Formula & Space group & Case & Method & Remark & Calculated band gap Eg [eV] \\
\hline
TaB12 & Fm-3m, #225 & - & LAK & - & 0.00 \\
Pd9AgBi2 & P4/mmm & at 2 GPa & HSE06 & - & 0.00 \\
InGa7Te3Se5 & P3m1, #156 & -3% biaxial strain in the (0001) plane & r²SCAN+D3(BJ) & - & 0.26 \\
Al4NP2Sb & Amm2, #38 & - & BEEF-vdW & - & 0.00 \\
C18H10Te2 & P21/c & - & LDA & - & 1.80 \\
Ca2AuO2Cl & R-3m, #166 & +2% biaxial strain in the (0001) plane & HSE06 & doubtful: the k-points may have missed a band edge, or a crossing of bands & 4.11 \\
UNi2P2 & I4/mmm, #139 & +1.5% uniaxial strain along [110] & HSE06 & - & 0.00 \\
Bi2Se & P-3m1, #164 & - & HSE06+D3(BJ) & - & 0.00 \\